Computed values

| formula | space group | theory | result |
|---|---|---|---|
| VCoCuGa | F-43m | r2SCAN meta-GGA | electrons per atom (filled shells, Ga 4s) 1.2; band centre from the valence band top (filled shells, Ga 4s) -7.98 eV; electrons per atom (filled shells, Ga 4p) 2.9; band centre from the valence band top (filled shells, Ga 4p) -3.94 eV |
| PuRu$_2$Si$_2$ | I4/mmm | r2SCAN meta-GGA | electrons per atom (filled shells, Pu 6d) 2.4; band centre from the Fermi level (filled shells, Pu 6d) -3.40 eV; electrons per atom (filled shells, Pu 5f) 5.2; band centre from the Fermi level (filled shells, Pu 5f) -1.12 eV; electrons per atom (filled shells, Ru 4d) 7.5; band centre from the Fermi level (filled shells, Ru 4d) -2.56 eV |
| TiTa$_6$C$_3$S$_6$ | C2/m | r2SCAN meta-GGA | nearest neighbours (Ta–C) 2.21 Å; nearest neighbours (Ti–S) 2.47 Å |
| WSeS | P-6m2 | r²SCAN+rVV10 | distance to the next valence band 0.49 eV |